1. AgFeO2 (silver ferrite) (space group C2/c, monoclinic), (001) surface, 5.0 Å film: DFT (PBEsol) surface energy 0.52 J/m²
2. MgGeSb2 (space group P3m1, trigonal), (11-20) surface, 8.9 Å film: DFT (r2SCAN) electron affinity 4.75 eV